PET-OMat-S (machine-learned potential) predicts that trigonal BaCdCu2P2 in P-3m1, #164 (remark: without LO-TO splitting) has a highest phonon wavenumber at q = 0 (without LO–TO splitting) of 283 cm-1. PBEsol predicts that trigonal Al2GaN4Sc in P3m1, #156 (remark: without LO-TO splitting) has a highest phonon wavenumber at q = 0 (without LO–TO splitting) of 759 cm-1. MEAM (force field) predicts that gamma′-AlPt3 (-1.2% isotropic strain within the (001) plane) (remark: without LO-TO splitting) has a highest phonon wavenumber at q = 0 (without LO–TO splitting) of 370 cm-1. r2SCAN predicts that orthorhombic Sr2Ta2O7 (strontium pyrotantalate) in Cmcm, #63 (P = 10 GPa) (remark: without LO-TO splitting) has a highest phonon wavenumber at q = 0 (without LO–TO splitting) of 938 cm-1. PBEsol gives tetragonal Cd3GaSr in I4mm, #107 (remark: without LO-TO splitting) a highest phonon wavenumber at q = 0 (without LO–TO splitting) of 184 cm-1. PET-OMAD-S (machine-learned potential) predicts that tetragonal AgHfTa in P4/nmm, #129 (remark: without LO-TO splitting) has a highest phonon wavenumber at q = 0 (without LO–TO splitting) of 164 cm-1. SOGGA gives cubic LiTaO3 (lithium metatantalate) in Pm-3m, #221 (remark: without LO-TO splitting) a highest phonon wavenumber at q = 0 (without LO–TO splitting) of 616 cm-1. r2SCAN gives WC-type tantalum(III) nitride (under biaxial strain of +1.5% in the (10-10) plane, other dimensions fixed) (remark: without LO-TO splitting) a highest phonon wavenumber at q = 0 (without LO–TO splitting) of 510 cm-1.